First-principles data

crystal & system & theory & remark & Bader electrons gained by the electrode from the defect & Q$_{Bader}$(Mg) [e] \\
\hline
Mg on Hf's site in a stack of amorphous HfO$_2$ between TiN(001) electrodes & 2.4 Å from the electrode's outer plane at interface 1, at a site bonded to 1 N + 5 O, 8.6×10¹³ per cm² & PBEsol & one site in one model & -0.81 & 1.74 \\